{"formula": "clean Rh(111)", "case": "surface Rh atom (bonded to H and 9 Rh; level with the adsorbate-free surface's top heavy atom; one of 2 alike) beside reacted SiH(NMe2)3 (split into C6H18N3Si (on Rh) and H (on Rh)), surface coverage 1.01 nm⁻²", "xc": "r2SCAN ΔSCF on r2SCAN+rVV10 geometries", "remark": "its lab check passed, but had no case like this; other products may be lower", "EB(Rh 3d5/2) (EF = 0, calibrated to one experimental line) [eV]": 306.74, "Rh 3d5/2 relative binding energy (substrate line set to zero) [eV]": -0.48, "initial-state component of the Rh 3d5/2 binding energy shift with respect to the substrate line [eV]": -0.54, "final-state (screening) contribution to the Rh 3d5/2 binding energy shift from the substrate line [eV]": 0.06}
{"formula": "single Fe adatom on the Cu(111) surface", "xc": "RPBE", "remark": "the same calculation in r2SCAN+rVV10 missed its lab check on metal adatoms", "adsorption energy relative to the free atom (negative = bound) [eV]": -2.362}
{"formula": "α-aluminum oxide", "sg": "R-3c, rhombohedral", "case": "pair made of O-site C and O-site C, C1 geometry, q = +2", "xc": "HSE06 at r2SCAN's lattice", "C-C bond distance at the defect site [Å]": 1.246}
{"formula": "N adatom on MnP-type NiSi(010), one per surface cell", "case": "A = 114 Å² per surface cell", "xc": "LAK + Boltzmann transport", "remark": "the same calculation in r2SCAN missed its lab check on pure metals", "surface diffuseness 1 − p (0 = fully specular)": 0.738, "one surface's contribution to (ρ − ρ0)d in a thick film, averaged over all current directions [μΩ cm nm]": 16.05, "Δρ·d per surface, thick-film limit, I ∥ [100] [μΩ cm nm]": 12.46, "Δρ·d per surface, thick-film limit, I ∥ [001] [μΩ cm nm]": 19.64, "diffuse surface scattering cross section per defect [Å²]": 38.6, "Δ(ρt)/nd with nd in nm⁻² (clean surface as reference) [μΩ cm nm]": 8.39}
{"formula": "amorphous InGaZnO4 of low density (4.75 g/cm³)", "case": "O atom (neighbours Zn at 1.90 Å (which has 4 O), Zn at 1.95 Å (4 O), In at 2.08 Å (5 O), Zn at 2.15 Å (3 O); 3.63 Å from the defect) at an O vacancy holding one H (charge +1; as H on metal; the missing O was bonded to 2 In and 1 Ga; nearest metals Ga at 1.9 Å, In at 2.4 Å, In at 2.9 Å, Zn at 3.3 Å and Zn at 4.0 Å)", "xc": "LAK on r2SCAN geometries", "remark": "such values missed their lab check; a learned potential made the glass; the sign means little, as η is near 1", "oxygen-17 quadrupolar coupling C_Q [MHz]": -2.11, "EFG asymmetry parameter η": 0.91}
{"formula": "orthorhombic ZrO2 (zirconium dioxide)", "sg": "Pca21, orthorhombic", "case": "interstitial F", "xc": "r2SCAN with HSE06 band edges", "remark": "a lower state may be missing; such peaks were too low in GaN", "peak emission energy Eem for electron capture at charge 0 (if radiative) [eV]": 2.55}
{"formula": "diamond cubic silicon", "sg": "Fd-3m, cubic", "case": "interstitial Co, charge +1, spin 1, about Td symmetry, nucleus: Si with 4 Si at 2.35 to 2.36 Å, 4.78 Å from the atom with the most spin, mean of 4 alike", "xc": "HSE06", "N↑ − N↓ in the atom's Voronoi cell [electrons]": -0.002, "net s-electron spin within the atom's projector augmented-wave sphere [electrons]": -0.001, "p-orbital spin population in the atom's PAW sphere [electrons]": -0.001}
{"formula": "Ir(111)-(2×2)-O (θ = 1/4, fcc sites)", "case": "surface Ir atom (bonded to O and 9 Ir, and to O of the adsorbate; 1.2 Å below the adsorbate-free surface's top heavy atom; one of 4 alike) beside reacted O3 (split into O2 (on Ir) and O (on Ir)), surface coverage 0.98 nm⁻²", "xc": "r2SCAN on r2SCAN+rVV10 geometries", "remark": "other products may be lower", "Q_Bader of Ir (ground state) [e]": 0.46, "Bader charge of Ir with the core hole (hole charge included) [e]": 0.28, "initial-state ΔBE(Ir 4f7/2) range across like atoms (max − min) [eV]": 0.05}
{"formula": "the aqueous cleavage of the Si-N bond of Si(NHSiH3)2(NH2)-NH2 (a cluster model of silicon nitride) by HF2⁻", "case": "3 further explicit waters, etchant at 1 mol/L, associative path", "xc": "PBE0-D3(BJ)/SMD//B3LYP-D4", "remark": "this method missed its lab check; ωB97M-V's Si-N barriers are far below those from measured etch rates", "Gibbs energy of activation at 25 °C taken as the largest increase from the reactants or any preceding minimum [kJ/mol]": 37.9, "log10 of the Eyring rate constant per bond (s⁻¹) at 25 °C and 1 M etchant": 6.1}
{"formula": "w-AlN(0001) capacitor (W(110) electrodes, shorted, V = 0)", "case": "10 cation planes thick, bcc W strained to fit the film, abrupt single-domain model, planes counted from the interface that the polarization points away from", "xc": "r2SCAN+rVV10", "remark": "not checked against measurements", "polar cation–anion offset (out of plane, cation plane no. 7) [Å]": 0.60, "polar cation–anion offset (out of plane, cation plane no. 8) [Å]": 0.60, "polar cation–anion offset (out of plane, cation plane no. 9) [Å]": 0.60, "polar cation–anion offset (out of plane, cation plane no. 10) [Å]": 0.64}
{"formula": "the gas-phase ion-pair formation e⁻ + Sn(OMe)3 → Sn(OMe)2⁻ + OCH3⁺ (rearranged) + e⁻", "xc": "CCSD(T)//ωB97X-D3(BJ)", "remark": "not checked against measurements", "thermochemical threshold at 0 K [eV]": 7.70}
{"formula": "α-cristobalite SiO2(101) slab with single (Q3) silanols at a coverage of 4.9 nm⁻²", "case": "Al atom (in C2H6Al; bonded to 2 C, and to O of the surface) of the adsorbed product of the step O-SiMe3* + Al2Me6 → O-Al2Me5* + SiMe4 (earlier: SiMe3(NMe2) binds at O-H and loses NMe2 as HNMe2), surface coverage 0.61 nm⁻²", "xc": "HSE06 ΔSCF on r2SCAN+rVV10 geometries", "remark": "not checked against measurements; the product may have lower forms", "core-level Al 2p3/2 binding-energy shift (relative to Al bonded to 4 C in gaseous Al2Me6) [eV]": -0.03}
{"formula": "the aqueous equilibrium [TaO(OH)3(H2O)2] + C4H7NO4 ⇌ [Ta(C4H5NO4)(OH)3] + 3 H2O", "case": "ligand, in any protonation state: iminodiacetate", "xc": "PBE0-D3(BJ)/SMD//B3LYP-D4 with no outer waters", "remark": "not checked against measurements, and ωB97M-V/SMD's mean absolute error on binding constants is 8.1 log units", "common logarithm of the reaction equilibrium constant at 25 °C": 14.4}
{"formula": "amorphous mixed oxide of indium, gallium and zinc in the atomic proportions 1:1:2", "case": "O atom (bonded to 1 In and 2 Zn; 3.05 Å from the defect) at an O vacancy (charge 0; the missing O was bonded to 1 In, 1 Ga and 2 Zn; nearest metals Ga at 1.7 Å, Zn at 1.7 Å, In at 1.8 Å, Zn at 2.3 Å and In at 3.4 Å)", "xc": "HSE06 on r2SCAN geometries", "remark": "such values missed their lab check; a learned potential made the glass", "oxygen-17 quadrupolar coupling C_Q [MHz]": -3.41}
{"formula": "reaction AlH(Cp)* → AlH* + (Cp)* on Al-terminated Al3Ta(110)", "xc": "harmonic transition-state theory on rev-vdW-DF2", "remark": "this method missed its lab check on barriers; the saddle has no imaginary mode on a rigid slab", "log10 k_fwd (s⁻¹) at 200 °C": 5.2, "log10 k_fwd (s⁻¹) at 300 °C": 6.6, "log10 k_fwd (s⁻¹) at 400 °C": 7.5, "log10 kb (s⁻¹ per site, unit coverages) at 300 °C": 11.0}
{"formula": "isolated slab with 8 metal-atom layers built from bulk P42/nmc Hf0.5Zr0.5O2 in the (112) orientation", "case": "3.6 x 3.6 x 5.2 Å reference cell for hkl, interleaved Hf and Zr planes, top and bottom surfaces each with 1 HF adsorbed per 37 Å² cell", "xc": "r2SCAN+rVV10", "remark": "not checked against measurements; it may have no barrier to the lower form; sensitive to the arrangement of H; only metastable", "average cation Bader charge in cation layer 1 (counted from the surface with the higher vacuum level) [e]": 2.66, "average cation Bader charge in cation layer 2 (counted from the surface with the higher vacuum level) [e]": 2.65, "average cation Bader charge in cation layer 3 (counted from the surface with the higher vacuum level) [e]": 2.69, "average cation Bader charge in cation layer 4 (counted from the surface with the higher vacuum level) [e]": 2.67, "average cation Bader charge in cation layer 5 (counted from the surface with the higher vacuum level) [e]": 2.68, "average cation Bader charge in cation layer 6 (counted from the surface with the higher vacuum level) [e]": 2.69}
{"formula": "clean W(110)", "case": "reaction Ru(EtCp)2 → Ru(EtCp)* + EtCp* (Ru(EtCp)2 = bis(ethylcyclopentadienyl)ruthenium) at a full inhibitor layer of acetic acid (bound by AcOH → C2H3O2* + ½ H2; 7.4 per nm²), less one molecule per cell,, 1.48 nm² slab cell, gas phase at 10 Pa", "xc": "transition-state theory on r2SCAN+rVV10", "remark": "not checked against measurements; from a constrained structure, not a true saddle; the final products' energy is unknown; the inhibitors move aside, over an unknown barrier; with estimated vibrations", "common logarithm of the net per-site reaction rate in s⁻¹ at 150 °C, competition from other reactions ignored": -108.4, "common logarithm of the net per-site reaction rate in s⁻¹ at 250 °C, competition from other reactions ignored": -88.0, "common logarithm of the net per-site reaction rate in s⁻¹ at 350 °C, competition from other reactions ignored": -74.1}
{"formula": "HfI4 adsorbate on the unpassivated Ta-terminated θ-TaN(0001) surface", "case": "not dissociated, surface concentration 1.12E14 cm-2", "xc": "vdW-DF2", "remark": "the same calculation in r2SCAN+rVV10 missed its lab check; partly dissociated, with a bond stretched by over 18%; the surface is metastable, as it has a lower form", "adsorption energy, negative when adsorption is favourable [eV]": -3.13}
{"formula": "interstitial H near the interface of amorphous Al2O3 on amorphous InGaZn4O7", "case": "2.1 Å into the amorphous InGaZn4O7 from interface 2, bonded to 1 O at charge +1, bonded to 1 O at charge -1, Fermi level at the VBM of amorphous InGaZn4O7, against H2 molecules", "xc": "HSE06", "remark": "one site in one model; includes a wider rearrangement of the stack; the H stays a proton, with its electrons on the stack's own atoms; not converged with the cell's size; its depth differs with its charge; not checked against measurements", "formation energy of the defect with charge q = -1 [eV]": 3.53}
{"formula": "As2Se3", "sg": "C2/m", "case": "interstitial C, in the growth that favours it most, with chemical potentials relative to the elements of 0 eV for C", "xc": "r2SCAN+rVV10 with HSE06 band edges", "remark": "a lower state may be missing; not checked against measurements", "ΔEf(q = +4) with the Fermi energy at the VBM [eV]": 2.33, "ΔEf(q = +2) with the Fermi energy at the VBM [eV]": 2.30, "ΔEf(q = +1) with the Fermi energy at the VBM [eV]": 2.98, "ΔEf(q = 0) with the Fermi energy at the VBM [eV]": 3.36, "ΔEf(q = -1) with the Fermi energy at the VBM [eV]": 3.81, "ΔEf(q = -2) with the Fermi energy at the VBM [eV]": 4.15}
{"formula": "Ga diffusion in the Σ9 symmetric tilt grain boundary of fcc Al with (221) boundary plane and [1-10] tilt axis", "xc": "RPBE", "remark": "the same calculation in r2SCAN missed its lab check", "segregation energy from the Al lattice interior, most stable bulk site as reference (negative = stable segregation) [eV]": -0.16}
{"formula": "rutile magnesium fluoride", "sg": "P42/mnm, tetragonal", "case": "Mg-site As", "xc": "DD-RSH-CAM", "remark": "this charge state isn't settled", "minimum As–Mg interatomic distance in charge state -4 [Å]": 2.61, "magnitude of the As displacement from its lattice site for defect charge -4 [Å]": 2.01, "minimum As–Mg interatomic distance in charge state -5 [Å]": 2.54, "magnitude of the As displacement from its lattice site for defect charge -5 [Å]": 1.99}
{"formula": "Ga and Gd co-doped wurtzite AlN (8.33% and 8.33% of cation sites, respectively)", "case": "0 GPa, Al40Ga4Gd4N48 quasirandom supercell, single configuration", "xc": "PBEsol", "c-axis longitudinal acoustic velocity with piezoelectric stiffening [km s⁻¹]": 9.02}
{"formula": "amorphous mixed oxide of indium, gallium and zinc in the atomic proportions 2:3:1", "case": "O atom (bonded to 1 In, 1 Ga and 2 Zn; 2.75 Å from the defect) at an O vacancy holding one H (charge +1; as H on metal; the missing O was bonded to 1 In and 2 Ga; nearest metals Ga at 1.8 Å, In at 2.2 Å, Ga at 2.9 Å, Ga at 3.4 Å and Ga at 3.6 Å)", "xc": "r2SCAN", "remark": "not checked against measurements; a learned potential made the glass; includes a lasting rearrangement of the glass; without the cell's charged background, about 0.2 eV higher per unit of positive charge; with the core hole its sign may differ", "initial-state O 1s binding energy relative to the average for oxygen in the defect-free film [eV]": 0.11, "O 1s binding energy shift in the initial-state approximation, relative to the same atom without the defect [eV]": -0.08}